First-principles data

When the (110) Sr$_{2}$TaN$_{3}$ surface (Cmcm) is calculated with DFT-r2SCAN (remark: on (110), next to N and Sr), the r2SCAN activation energy for dissociation of adsorbed H$_{2}$ is 0.14 eV and the E$_{TS}$(H$_{2}$ dissociation, r²SCAN) is -0.08 eV.

When the (101) surface of InRh12Sb10Se13 (P1) is calculated with DFT-r2SCAN (remark: on the InSb2Se3 side of (101), next to Rh), the r2SCAN activation energy for dissociation of adsorbed H$_{2}$ is 0.00 eV and the E$_{TS}$(H$_{2}$ dissociation, r²SCAN) is -0.64 eV.

We ran DFT-r2SCAN on the (20-1) surface of Y2Bi2O (C2/m) (remark: on (20−1), next to Bi and Y) and found that its r2SCAN activation energy for dissociation of adsorbed H$_{2}$ is 0.83 eV, its r2SCAN activation energy for H$_{2}$ dissociation from the gas phase is 0.74 eV, its adsorption energy ΔE$_{ads}$ of H$_{2}$ dissociated into neighboring fragments, calculated with r2SCAN is 0.60 eV and its E$_{TS}$(H$_{2}$ dissociation, r²SCAN) is 0.74 eV.

We ran DFT-r2SCAN on the (01-11) CoNiAlSi$_{2}$ surface (P3m1) (remark: on the Si side of (01−11), next to Co) and found that its r2SCAN activation energy for dissociation of adsorbed H$_{2}$ is 0.25 eV and its E$_{TS}$(H$_{2}$ dissociation, r²SCAN) is -0.10 eV.

When the (131) YNiSi$_{3}$ surface (Cmmm) is calculated with DFT-r2SCAN (remark: on (131), next to Ni), the r2SCAN activation energy for dissociation of adsorbed H$_{2}$ is 0.17 eV and the E$_{TS}$(H$_{2}$ dissociation, r²SCAN) is -0.29 eV.

When the (001) Ra$_{3}$Pb$_{2}$O$_{3}$ surface (P4/nmm) is calculated with DFT-r2SCAN (remark: on the first side of (001), nearest to O and Ra), the r2SCAN activation energy for dissociation of adsorbed H$_{2}$ is 0.08 eV and the E$_{TS}$(H$_{2}$ dissociation, r²SCAN) is -0.02 eV.

We ran DFT-r2SCAN on the (10-1) surface of Co4SiP3 (Pm) (remark: on the Si side of (10−1), next to Co) and found that its r2SCAN activation energy for dissociation of adsorbed H$_{2}$ is 0.00 eV.